HSE06 run on Al₂B₃N₄As [Imm2, no. 44] finished: calculated bandgap energy = 1.3 eV
PBEsol run on TiMn7Ge4 [C2/m] finished: mean bond length at the Mn site for 9-fold coordination = 2.553 Å, mean bond length at the Ti site for 9-fold coordination = 2.559 Å